First-principles data

- Nb₂VWC₃ [R3m]: DFT-PBEsol volume 11.4 Å³/atom
- Hf₃S₂Se₂Te₂ [C2], 2D sheet, 1 layer: rev-vdW-DF2 computed band gap 0.34 eV
- (100) BaCu₂Si surface [Pmmn], 6.2 Å film: GAM work function 3.00 eV
- Pd₇Cu₄In [P1̄], point defect V_Pd⁰ (site 3 of 4), 24-atom cell: HLE17 density of states within about 0.4 eV of the Fermi level 0.285 states/eV per atom
- cadmium carbodiimide (CdCN₂) [R3̄m], point defect Ge_N, 12.5% Ge: r2SCAN+rVV10 (remark: doubtful) computed widest gap near the Fermi level 0.875 eV, computed gap between filled and empty levels 0.000 eV
- ordered BaSe₀.₅Te₀.₅ [Pmmn]: DFT-PBEsol shear modulus (Hill average) 20.04 GPa, Young's modulus (Hill average) 50.63 GPa, Poisson's ratio (Hill average) 0.263, longitudinal speed of sound in a polycrystal 3.465 km/s, transverse speed of sound in a polycrystal 1.964 km/s, elastic Debye temperature 192.6 K
- Zr2PdNi3In2 [P-4m2], neutral Zr-on-In antisite, 32-atom cell: DFT-r2SCAN (remark: doubtful: the result may have an error that comes from the set-up or the analysis) mean outward shift of the defect site's first shell of neighbours -0.043 Å
- CrCu₃Se₄ [P4̄3m], point defect Ga_Cr, 1 in 4: DFT (LDA) density of states within about 0.4 eV of the Fermi level 0.452 states/eV per atom, spin polarisation near the Fermi level 34.60 %, net spin moment of the cell 1.11 μB, largest spin moment on one atom 0.904 μB
- V6CrOs5 [Immm]: DFT-PBEsol transverse speed of sound in a polycrystal 3.167 km/s, elastic Debye temperature 446.9 K
- InClBr2 [C2]: HSE06+D3 lattice constant a 6.632 Å, lattice constant b 11.68 Å, lattice constant c 6.756 Å, density 4.127 g/cm³, mean distance to the nearest neighbour 2.611 Å, β of the conventional cell 107.5 °
- HfSnGe₂O₈ [Imm2], point defect Hf_Ge⁰ (site 1 of 2), 36-atom cell: MS-PBEl computed widest gap near the Fermi level 2.552 eV, computed gap between filled and empty levels 2.552 eV
- Sc₂PdCu [Fm3̄m], point defect V_Pd⁰, 32-atom cell: r2SCAN+rVV10 density of states within about 0.4 eV of the Fermi level 0.694 states/eV per atom